Computed values

When orthorhombic La₂Ba₂SbAs (space group Cmcm) is calculated with DFT (r2SCAN), the bulk modulus K is 36 GPa.

We ran PET-OMAD-S (machine-learned potential) on wurtzite-derived zinc antimony nitride and found that its bulk modulus K is 141 GPa.